r2SCAN+rVV10 predicts that YPo (Fm-3m) has a shear modulus of 16.3 GPa, a Young's modulus of 44.8 GPa, a Poisson coefficient of 0.37, a ρ of 7.90 g/cm3, a B of 59.8 GPa and a universal anisotropic index of 31. r²SCAN gives LaYRhPd (Amm2) a shear modulus of 23.7 GPa, a Young's modulus of 65.0 GPa, a Poisson coefficient of 0.37, a ρ of 7.88 g/cm3, a B of 82.1 GPa and a universal anisotropic index of 2.0. r²SCAN gives Ba6Re2ON6 (R-3) a shear modulus of 27.1 GPa, a Young's modulus of 70.3 GPa, a Poisson coefficient of 0.30, a ρ of 6.48 g/cm3, a B of 55.8 GPa and a universal anisotropic index of 0.37. r²SCAN gives Sr3Mg2Cu2As4 (P-3m1) a shear modulus of 42.8 GPa, a Young's modulus of 103 GPa, a Poisson coefficient of 0.20, a ρ of 4.75 g/cm3, a B of 57.6 GPa and a universal anisotropic index of 0.09. r²SCAN gives CoAg3Zn4 (P4/mmm) a shear modulus of 38.4 GPa, a Young's modulus of 103 GPa, a Poisson coefficient of 0.35, a ρ of 9.12 g/cm3, a B of 111 GPa and a universal anisotropic index of 3.2. r²SCAN gives ordered Ge0.5Si0.5O2 (I-4) a shear modulus of 25.2 GPa, a Young's modulus of 58.2 GPa, a Poisson coefficient of 0.16, a ρ of 2.98 g/cm3, a B of 26.6 GPa and a universal anisotropic index of 0.83. r²SCAN predicts that WMnFe (R-3m) has a shear modulus of 125 GPa, a Young's modulus of 311 GPa, a Poisson coefficient of 0.24, a ρ of 12.8 g/cm3, a B of 201 GPa and a universal anisotropic index of 0.23. r²SCAN predicts that CrNiP2 (Pmc2_1) has a shear modulus of 107 GPa, a Young's modulus of 256 GPa, a Poisson coefficient of 0.20, a ρ of 5.83 g/cm3, a B of 140 GPa and a universal anisotropic index of 0.25. r²SCAN gives TiCrMnAl (F-43m) a shear modulus of 94.7 GPa, a Young's modulus of 232 GPa, a Poisson coefficient of 0.22, a ρ of 5.45 g/cm3, a B of 140 GPa and a universal anisotropic index of 0.40. r²SCAN predicts that Ti5As2S (Pbam) has a shear modulus of 69.8 GPa, a Young's modulus of 181 GPa, a Poisson coefficient of 0.29, a ρ of 5.61 g/cm3, a B of 145 GPa and a universal anisotropic index of 0.91. r²SCAN predicts that GaGeO3 (P-31m) has a shear modulus of 63.5 GPa, a Young's modulus of 165 GPa, a Poisson coefficient of 0.30, a ρ of 5.08 g/cm3, a B of 133 GPa and a universal anisotropic index of 1.3. r²SCAN gives Y3CrB7 (Cmcm) a shear modulus of 151 GPa, a Young's modulus of 348 GPa, a Poisson coefficient of 0.15, a ρ of 5.12 g/cm3, a B of 165 GPa and a universal anisotropic index of 0.06. r²SCAN predicts that Au8Ge (I4/mmm) has a shear modulus of 9.5 GPa, a Young's modulus of 27.7 GPa, a Poisson coefficient of 0.47, a ρ of 17.3 g/cm3, a B of 139 GPa and a universal anisotropic index of 1.8. r²SCAN gives Y5Ru2Bi (I4/mcm) a shear modulus of 23.0 GPa, a Young's modulus of 61.2 GPa, a Poisson coefficient of 0.33, a ρ of 6.88 g/cm3, a B of 57.7 GPa and a universal anisotropic index of 0.40. r²SCAN predicts that Sr3Mg2Cu2P4 (P-3m1) has a shear modulus of 48.0 GPa, a Young's modulus of 116 GPa, a Poisson coefficient of 0.20, a ρ of 3.90 g/cm3, a B of 64.6 GPa and a universal anisotropic index of 0.06. r²SCAN predicts that Y4RuAg3 (P4/mmm) has a shear modulus of 31.5 GPa, a Young's modulus of 83.5 GPa, a Poisson coefficient of 0.33, a ρ of 7.14 g/cm3, a B of 80.4 GPa and a universal anisotropic index of 0.13.